Simulation summary

ωB97M-V//ωB97X-D3(BJ) run on the gas-phase dissociative ionization e⁻ + nPrOH → CH2CH2OH⁺ (rearranged) + CH3 + 2 e⁻, parent molecule: 1-propanol finished: Eth (thermochemical, 0 K) = 10.10 eV
B2GP-PLYP-D3(BJ)//ωB97X-D3(BJ) run on gas-phase DEA reaction SeHI + e⁻ → SeH⁻ + I (remark: not checked against measurements) finished: Eth (thermochemical, 0 K) = -0.39 eV
CCSD(T)//ωB97X-D3(BJ) run on gas-phase OH⁺ formation via e⁻ + TeO(OH) → TeO + OH⁺ + 2e⁻ (remark: not checked against measurements) finished: Eth (thermochemical, 0 K) = 15.70 eV
B2GP-PLYP-D3(BJ)//ωB97X-D3(BJ) run on ionizing collision of an electron with a free InH₂ molecule producing InH + H⁺ + 2e (remark: not checked against measurements) finished: Eth (thermochemical, 0 K) = 14.88 eV
r2SCAN-D4//ωB97X-D3(BJ) run on gas-phase dissociative ionization e⁻ + Fe(CO)4(CNMe) → Fe(CO)4⁺ + CNMe + 2 e⁻, CNMe: methyl isocyanide (remark: the double hybrid and the other functionals disagree; a ground state's spin is unsure) finished: Eth (thermochemical, 0 K) = 9.81 eV
r2SCAN-D4//ωB97X-D3(BJ) run on the gas-phase dissociative ionization e⁻ + Mo(EtCp)2H → Mo(EtCp)2 + H⁺ + 2 e⁻ (remark: not checked against measurements) finished: Eth (thermochemical, 0 K) = 16.27 eV
ωB97M-V//ωB97X-D3(BJ) run on gas-phase ionizing electron–TaCl₄(O₂CH) collision yielding TaCl₄ + O₂CH⁺ + 2e (fragment ion rearranged) (remark: not checked against measurements) finished: Eth (thermochemical, 0 K) = 11.66 eV
r2SCAN-D4//ωB97X-D3(BJ) run on gas-phase ion-pair formation e⁻ + ZrCl(OMe)3 → ZrCl(OMe)2⁺ + OCH3⁻ + e⁻ (remark: not checked against measurements) finished: Eth (thermochemical, 0 K) = 9.72 eV
PBE0-D3(BJ)//ωB97X-D3(BJ) run on the gas-phase dissociative ionization e⁻ + SbHCl → SbCl + H⁺ + 2 e⁻ (remark: not checked against measurements) finished: Eth (thermochemical, 0 K) = 16.09 eV
ωB97M-V//ωB97X-D3(BJ) run on gas-phase dissociative ionization e⁻ + Mn(MeCp)(CO)2 → Mn(MeCp)(CO) + CO⁺ + 2 e⁻ (remark: not checked against measurements; a ground state's spin is unsure) finished: Eth (thermochemical, 0 K) = 15.20 eV
B2GP-PLYP-D3(BJ)//ωB97X-D3(BJ) run on gas-phase EI fragmentation BF₂(NH₂) + e⁻ → [BF(NH₂)]⁺ + F + 2e⁻ (remark: not checked against measurements) finished: Eth (thermochemical, 0 K) = 14.42 eV
CCSD(T)//ωB97X-D3(BJ) run on ionizing collision of an electron with a free AlO₂ molecule producing AlO + O⁺ + 2e (remark: not checked against measurements) finished: Eth (thermochemical, 0 K) = 17.30 eV